DFT results

| Formula | System | Functional | Remark | Infrared intensity (per cell, field normal to the surface) [km/mol] |
|---|---|---|---|---|
| α-cristobalite SiO2(101) slab bearing 4.9 single silanols (≡Si-OH) per square nanometer of surface | band of the O-H stretch of weakly hydrogen-bonded OH bonded to Si (the higher in wavenumber of 2 such; 2 modes per cell) at the reacting site before the step O-H* + SiMe3(NMe2) → O-SiMe3* + HNMe2, 1.6 nm² cell | HSE06-D3(BJ) | not checked against measurements | 11 |